First-principles data

ωB97M-V//ωB97X-D3(BJ) run on gaseous Ni(SiClF2)Cl finished: multiplicity of the most stable spin state = 1
ωB97M-V//ωB97X-D3(BJ) run on gaseous Fe(CO)4(PMe3)⁺, cation of: tetracarbonyl(trimethylphosphine)iron finished: ground state multiplicity M = 2
ωB97M-V//ωB97X-D3(BJ) run on gaseous Hf(CH3NCH2)(N(CH3)2)2Cp finished: multiplicity of the most stable spin state = 2
ωB97M-V//ωB97X-D3(BJ) run on gaseous IrO(C2H4)(acac), acac: acetylacetonate finished: multiplicity of the most stable spin state = 3
ωB97M-V//ωB97X-D3(BJ) run on gaseous Ni(NH2NH)(EtCp) finished: multiplicity of the most stable spin state = 1
ωB97M-V//ωB97X-D3(BJ) run on gaseous Ru(NH2)3F2 finished: multiplicity of the most stable spin state = 2
ωB97M-V//ωB97X-D3(BJ) run on gaseous Rh(CH3O)2F4 finished: multiplicity of the most stable spin state = 4
ωB97M-V//ωB97X-D3(BJ) run on gaseous Mo(HCOO)Br3 finished: multiplicity of the most stable spin state = 3